When Al3 In2 N1 Sb4 (R3m, rhombohedral) is calculated with WC, the DOS within ~0.2 eV of E_F is 0.159 states/eV per atom.
We ran DFT-PBEsol on ordered Sn0.6Si0.4 (R-3m, rhombohedral) (under biaxial strain of -1% in the (0001) plane) and found that its DOS within ~0.2 eV of E_F is 0.087 states/eV per atom, its energy relative to the unstrained structure is 2.237 meV per atom and its mean in-plane stress (negative in compression) is -1.242 GPa.